Computed values

According to DFT (r2SCAN), Sr<sub>2</sub>InTeO<sub>6</sub> in #14 has an average Bader volume of Sr of 16.5 Å3, an average Bader volume of In of 11.8 Å3, an average Bader volume of Te of 10.6 Å3 and an average Bader volume of O of 14.0 Å3.